DFT results

CdI2-type HfS₂, 2D form, 1L | PET-OMAD-S+D3(BJ) (machine-learned potential) | energy of cleavage 0.65 J/m²
RhSbS₃ (space group P2₁/m), 2D form, 2-layer-thick film | r2SCAN+D3(BJ)+SOC | energy of cleavage 0.36 J/m²